At the ωB97X-D3(BJ) level, gaseous IrCp(C2Me2)(CO)⁻ (doublet, rearranged, anion of: (2-butyne)(carbonyl)(cyclopentadienyl)iridium) shows a shortest Ir-C distance of 1.853 Å. According to ωB97X-D3(BJ), gaseous IrCp(C2Me2) (name: (2-butyne)(cyclopentadienyl)iridium) has a shortest Ir-C distance (center to ligand) of 1.928 Å, a longest Ir-C distance (center to ligand) of 2.239 Å and a C2Me2-Ir-Cp angle of 180 degrees. At the PBE0-D3(BJ) level, gaseous IrCp(cod) (cod: 1,5-cyclooctadiene) shows a shortest Ir-C distance (centre to ligand) of 2.091 Å, a longest Ir-C distance (centre to ligand) of 2.273 Å, an intrinsic atomic orbital charge on the central Ir of 0.82 e and a Bader charge on the central Ir of 0.56 e. According to PBE0-D3(BJ), gaseous IrCp(CO)2 has a shortest Ir-C distance (centre to ligand) of 1.841 Å, a longest Ir-C distance (centre to ligand) of 2.287 Å, an intrinsic atomic orbital charge on the central Ir of 0.62 e and a Bader charge on the central Ir of 0.54 e. At the PBE0-D3(BJ) level, gaseous IrCp(C4H6) (C4H6: butadiene) shows a shortest Ir-C distance (centre to ligand) of 2.107 Å, a longest Ir-C distance (centre to ligand) of 2.248 Å, an intrinsic atomic orbital charge on the central Ir of 0.78 e and a Bader charge on the central Ir of 0.56 e. At the ωB97X-D3(BJ) level, gaseous IrCp(PF3) (name: (cyclopentadienyl)(trifluorophosphine)iridium) (remark: a ground state's spin is unsure) shows a shortest Ir-C distance (center to ligand) of 2.238 Å, a longest Ir-C distance (center to ligand) of 2.281 Å, a Ir-P distance of 2.139 Å and a Cp-Ir-P angle of 137 degrees. According to ωB97X-D3(BJ), gaseous Ir(chd)⁺ (singlet, cation of: (1,3-cyclohexadiene)iridium) has a shortest Ir-C distance (center to ligand) of 2.060 Å and a longest Ir-C distance (center to ligand) of 2.077 Å.